First-principles data

Ni4Be3Ge (P4/mmm) | PBEsol | E_form -0.37 eV/atom
UFe3B2 (P6/mmm) | r2SCAN | E_form -0.24 eV/atom
PbLaGaS4 (P21) | r2SCAN | E_form -1.38 eV/atom
NaIrCdH6 (F-43m) | r2SCAN | E_form -0.27 eV/atom
Pd3Si (R-3c) | PBEsol | E_form -0.58 eV/atom [measured: Pd3Si (Pnma): formation enthalpy -252.3 kJ/mol]
AcCuPb (P63/mmc) | PBEsol | E_form -0.37 eV/atom
(NO2)BrF6 (Cm) | PBE+D3 | E_form -0.82 eV/atom
OsBe2Si (F-43m) | HSE06 | E_form 0.01 eV/atom
GePSe (C2) | r²SCAN+rVV10 | E_form -0.16 eV/atom
Zr2SnC MAX phase (P63/mmc) | r2SCAN | E_form -0.88 eV/atom
V2O5 (Cmm2) | r2SCAN | E_form -2.44 eV/atom [measured: V2O5 (orthorhombic, Pmmn): formation enthalpy -1551 kJ/mol (298 K)]
Cd3Si8C8 (P3m1) | r2SCAN | E_form -0.22 eV/atom
Re2BeB (Amm2) | r2SCAN | E_form -0.20 eV/atom
Pd5TlP3 (Cmcm) | r2SCAN | E_form -0.37 eV/atom
PtPbBi (Fmmm) | r²SCAN+rVV10 | E_form -0.14 eV/atom
AgAlO2 (P63/mmc) | r2SCAN | E_form -2.18 eV/atom
Cs2NiSb2 (Cmcm) | r²SCAN+rVV10 | E_form -0.47 eV/atom
Ti4C2H3 (P3m1) | r2SCAN | E_form -0.82 eV/atom
MoGeSi (P4/nmm) | r2SCAN | E_form -0.27 eV/atom
TiVB4 (Immm) | r2SCAN | E_form -0.94 eV/atom
RbLiTeS3O12 (P63) | r2SCAN | E_form -1.50 eV/atom
RbInBr2 (Amm2) | r²SCAN+rVV10 | E_form -1.35 eV/atom
Sr2Pt (R-3m) | PBEsol | E_form -0.56 eV/atom
InSnO3F (Amm2) | r²SCAN+rVV10 | E_form -2.08 eV/atom